DFT results

- AlMe2Cl adsorbed on Ge(100)-(2×1), with one SH and one H on each dimer, and every SH on the same side of the row, coverage 0.78 per nm², intact: ωB97M-V//r2SCAN+rVV10 (remark: not checked against measurements; counts from the monomer, though the vapour can be largely dimers) adsorption energy (negative if bound) -0.98 eV
- BCl3 on the fluorinated β-Ga2O3(010) surface carrying 2.9 terminal and 8.7 bridging F atoms per nm², molecularly adsorbed at 0.73 per nm²: ωB97M-V//r2SCAN+rVV10 (remark: not checked against measurements; the surface is metastable, as it has a lower form) adsorption energy (negative if bound) -1.53 eV
- CH3OH on Ru(0001) with 11.8 preadsorbed O atoms per nm², periodic surface cell of 1.02 square nanometres: RPBE//rev-vdW-DF2 (remark: the same calculation in rev-vdW-DF2 missed its lab check on clean surfaces) adsorption energy (negative if bound) 0.02 eV, change in adsorption energy from the clean surface (positive if weaker) 0.14 eV
- SF4 adsorbed on bare Si(100), with buckled dimers (p(2×2)), coverage 0.85 per nm², intact: RPBE-D3//r2SCAN+rVV10 (remark: the same calculation in r2SCAN+rVV10 missed its lab check; at best metastable, as a reacted form is lower in r2SCAN+rVV10) adsorption energy (negative if bound) -0.37 eV
- W(CO)6 on hydroxylated α-quartz SiO2(0001) with 9.7 geminal (Q2) silanols per nm², molecularly adsorbed at 0.70 per nm²: r2SCAN+rVV10 (remark: this method missed its lab check) adsorption energy (negative if bound) -0.61 eV
- MoBr3 on Mo(110) with 8.0 preadsorbed N atoms per nm², periodic surface cell of 1.12 square nanometres: RPBE//rev-vdW-DF2 (remark: the same calculation in rev-vdW-DF2 missed its lab check on clean surfaces; an adsorbed state may be short-lived) adsorption energy (negative if bound) -2.15 eV
- Ru(EtCp)2 adsorbed on bare Co(0001), molecularly adsorbed at 0.68 per nm²: vdW-DF2 (remark: the same calculation in r2SCAN+rVV10 missed its lab check) adsorption energy (negative if bound) -0.66 eV
- atomic O adsorbed on bare wurtzite ZnO(10-10), coverage of 0.75 nm⁻²: rev-vdW-DF2//r2SCAN+rVV10 (remark: not checked against measurements; a bond of the surface opens) adsorption energy (negative if bound) -2.15 eV, adsorption energy (against half a free O2 molecule) 0.93 eV
- AlMe2Cl adsorbed on bare α-Al2O3(1-102), molecularly adsorbed at 0.82 per nm²: ωB97M-V//r2SCAN+rVV10 (remark: not checked against measurements; counts from the monomer, though the vapour can be largely dimers) adsorption energy (negative if bound) -3.11 eV
- acetic acid adsorbed on bare monoclinic ZrO2(-111), coverage 0.75 per nm², intact: RPA+rSE@PBEsol//r2SCAN+rVV10 (remark: not checked against measurements; at best metastable, as a reacted form is lower in r2SCAN+rVV10) adsorption energy (negative if bound) -1.45 eV
- NH3 adsorbed on bare β-Si3N4(0001), coverage 0.67 per nm², intact: rev-vdW-DF2//r2SCAN+rVV10 (remark: not checked against measurements; the surface is metastable, as it has a lower form) adsorption energy (negative if bound) -2.72 eV
- ZrCp(NMe2)3 adsorbed on a free sheet of graphene, coverage 0.77 per nm², intact: RPBE-D3//r2SCAN+rVV10 (remark: not checked against measurements) adsorption energy (negative if bound) -0.68 eV